DFT results

Within rev-vdW-DF2, the elementary step Si₃H₈* → SiH₃SiH₂* + SiH₃* on NiSi(111) (Ni/Si termination) precovered with 8.6 CO per nm² (simulation cell of 1.16 nm² in the surface plane) (remark: the barrier may be too high, as the path starts above the reactants' lowest state; the surface itself rearranges; the layer rearranges into a higher form than its reference, and a lower one may exist) is found to have a breaking Si–Si bond length in the transition state of 3.20 Å, an absolute value of the transition-state imaginary frequency, frozen slab of 92 1/cm, a Q_ads^TS (Bader, net) of -0.05 e and a zero-point energy contribution to the forward activation barrier of -0.06 eV.
Within harmonic transition-state theory on rev-vdW-DF2, the reaction MoO2(acac)2* → MoO(acac)2* + O* on Mo(110) precovered with 5.7 CH3 per nm² (1.75 nm² cell, acac: acetylacetonate) (remark: this method missed its lab check on clean surfaces' barriers; no saddle, and the path may rise further; may be too fast, as any rise to the separated fragments isn't counted) is found to have a log10 kf(200 °C) in s⁻¹ of 9.6, a log10 kf(300 °C) in s⁻¹ of 10.1, a log10 kf(400 °C) in s⁻¹ of 10.4 and a log10(reaction probability per collision from the gas) at 300 °C, site blocking by the layer ignored of 0.0.
Ge on Si's site next to a vacancy of C in 4H-SiC (space group P63mc) (on the hexagonal site of Si and the quasi-cubic site of C, net spin 0 μB at charge +2 and 1 μB at charge +1) was studied in DD-r²SCAN, where its mass-weighted displacement ΔQ between charge states +2 and +1 equals 1.82 amu^½ Å and its maximum atomic displacement between charge states +2 and +1 equals 0.17 Å.
A C atom (in C6H15O3Ti; bonded to 3 H and C; one of 4 alike) of the adsorbed product of the step O-Ti(OiPr)3* + H2O → O-Ti(OH)(OiPr)2* + iPrOH (earlier: Ti(OiPr)4 binds at O-H and loses OiPr as iPrOH) on hydroxylated (1̄11) surface of monoclinic HfO₂ with 2.3 terminal and 2.3 bridging OH groups per nm² (adsorbate coverage of 0.76 per nm²) was studied in PBEsol ΔSCF on r²SCAN+rVV10 geometries (remark: not checked against measurements; the product may have lower forms), where its core-level C 1s binding-energy shift (relative to C bonded to 3 H and C in gaseous Ti(OiPr)4) equals -0.43 eV.
Within r²SCAN + transition-state theory with a kT/h prefactor, three-coordinated Si defect (2 × Si, 1 × O neighbors) near the interface of Si(001) with HfO₂ (0.4 Å into the Si from interface 1, the upper (001) face of Si against HfO2, total charge 0, reaction: Si-H + HF → Si-F + H2) (remark: one path at one site in one model; not checked against measurements) is found to have a lg(kf/s⁻¹), ZPE-corrected, at 125 °C of 5.9, a lg(kf/s⁻¹), ZPE-corrected, at 400 °C of 9.0, a base-10 logarithm of the reverse rate constant (s⁻¹) including zero-point energy at 125 °C of -8.4 and a base-10 logarithm of the reverse rate constant (s⁻¹) including zero-point energy at 400 °C of 0.5.
An O atom (bonded to 1 Zn at 1.99 Å and 3 In at 2.15 to 2.22 Å; 3.2 Å from the defect's centre; 3.0 Å into the amorphous InGaZnO4 from the interface) at an O vacancy with added N (charge +1; 0.1 Å into the amorphous InGaZnO4 from the interface) in a stack of amorphous Al₂O₃/amorphous InGaZnO₄ heterostructure was studied in PBEsol ΔSCF on HSE06 geometries (remark: atoms' shifts narrowly missed their lab check; one small model of the interface; includes a wider rearrangement of the stack), where its ΔEB(O 1s) referenced to the average line position inside the a-InGaZnO₄ layer without the defect equals -0.08 eV, its initial-state part of ΔEB(O 1s) w.r.t. the mean EB of interior sites in amorphous InGaZnO₄ with the defect absent equals -0.02 eV and its O 1s final-state shift, referenced to the mean peak position in the interior of the pristine amorphous InGaZnO₄ equals -0.06 eV.
Within HSE06 on r²SCAN geometries, a Ga atom (bonded to 4 O; 3.75 Å from the defect) at interstitial H (charge -1; as H on metal; nearest metals Zn at 1.6 Å, Zn at 2.2 Å, Zn at 2.4 Å, Zn at 2.8 Å and Ga at 2.8 Å) in amorphous Ga-Zn oxide (Ga:Zn = 1:1) (remark: such values missed their lab check; a learned potential made the glass; usually not the lowest form at this charge; includes a lasting rearrangement of the glass) is found to have a quadrupole interaction constant C_Q of the ⁷¹Ga nucleus of -36.8 MHz.
The etch step COF2(g) → COF (on 1 P) + F (on 1 In) (COF2 breaking its C-F bond) on adsorbate-free InP(110) (lateral cell area of 1.47 nm²) was studied in rev-vdW-DF2//r²SCAN+rVV10 (remark: not checked against measurements), where its reaction energy from the separated reactants to the product equals -1.02 eV.